| crystal | symmetry | case | method | result | observed |
|---|---|---|---|---|---|
| monoclinic tantalum niobium phosphide TaNb2P3 | Cm, No. 8 | - | GGA-PBEsol | lattice parameter along the a axis 11.77 Å; length of lattice vector b 3.316 Å; unit cell dimension c 9.941 Å; density 8.199 g/cc; mean nearest-neighbour distance 2.515 Å; lattice parameter β (conventional cell) 106.3 deg | - |
| Fe4SnGe7 | Amm2 | -1% biaxial strain in the (100) plane | GGA-PBEsol | lattice parameter along the a axis 4.960 Å; length of lattice vector b 8.314 Å; unit cell dimension c 8.235 Å; density 8.319 g/cc; mean nearest-neighbour distance 2.494 Å; minimum first-shell distance around Sn 2.600 Å | - |
| Bi-I | - | - | GGA-PBE | lattice parameter along the a axis 4.586 Å; unit cell dimension c 12.13 Å; density 9.426 g/cc; mean nearest-neighbour distance 3.108 Å | a = 4.546 Å (rhombohedral), density = 9747 kg/m³ (293 K) |
| orthorhombic intermetallic MnFeNi2 | Pmmm, No. 47 | ε_[001] = -1.2%, uniaxial | GGA-PBE | lattice parameter along the a axis 2.624 Å; length of lattice vector b 3.453 Å; unit cell dimension c 5.205 Å; density 8.035 g/cc; mean nearest-neighbour distance 2.523 Å; minimum first-shell distance around Ni 2.517 Å | - |
| hexagonal lithium ruthenium nitride LiRuN | P63mc, No. 186 | under biaxial strain of +2.4% in the (0001) plane | GGA-PBEsol | lattice parameter along the a axis 3.238 Å; unit cell dimension c 8.367 Å; density 5.335 g/cc; mean nearest-neighbour distance 2.087 Å; minimum first-shell distance around Li 2.433 Å; maximum distance from Li to its first-shell neighbors 2.433 Å | - |
| trigonal copper indium scandium oxide Cu2InScO4 | P-3m1, No. 164 | under biaxial strain of +1.5% in the (11-20) plane | GGA-PBE | lattice parameter along the a axis 3.329 Å; unit cell dimension c 11.76 Å; density 5.236 g/cc; mean nearest-neighbour distance 1.944 Å; minimum first-shell distance around Cu 1.859 Å; maximum distance from Cu to its first-shell neighbors 1.878 Å | - |
| trigonal VPtSSe3 | P3m1, No. 156 | - | PBE+D3(BJ) | lattice parameter along the a axis 3.581 Å; unit cell dimension c 10.48 Å; density 7.348 g/cc; mean nearest-neighbour distance 2.470 Å; minimum first-shell distance around Se 2.487 Å; maximum distance from Se to its first-shell neighbors 2.549 Å | - |
| monoclinic intermetallic EuNiAl4 | P21/m, No. 11 | - | PBE+U | lattice parameter along the a axis 4.169 Å; length of lattice vector b 6.575 Å; unit cell dimension c 8.223 Å; lattice parameter β (conventional cell) 104.4 deg | - |